[rVV10] Pt5S2Se6Te2 [P1], Bi substituting for Te (site 1 of 2), 1 in 4: substitution energy = 0.15 eV
[GAM] MgYAg6 [C2/m], Hf substituting for Y, 1 in 4 (remark: doubtful: it includes the strain energy of another functional's geometry): substitution energy = 1.14 eV
[r²SCAN+D3(BJ)] Ta4MoSSe9 [Cm], bismuth-for-selenium substitution (site 9 of 9), 1-in-27 replacement: substitution energy = 2.20 eV
[DFT-HSE06] Rh7Sn [Fm-3m], silicon-for-tin substitution, 1-in-4 replacement: substitution energy = -0.70 eV
[r²SCAN+SOC] SrLaCu2As2 [P-3m1], Ta substituting for Sr, 1 in 4 (remark: doubtful: it includes the strain energy of another functional's geometry): substitution energy = 4.94 eV
[DFT-HSE06] BeCdGe2As4 [I-4], aluminum-for-cadmium substitution, 1-in-5 replacement (remark: doubtful: it includes the strain energy of another functional's geometry): substitution energy = -0.07 eV
[DFT-PBEsol] Sr2CuSi [R3m], potassium-for-strontium substitution (site 2 of 2), 1-in-26 replacement: substitution energy = 1.04 eV
[DFT-r2SCAN] magnesium aluminate spinel, copper-for-aluminum substitution, 1-in-16 replacement: substitution energy = 7.03 eV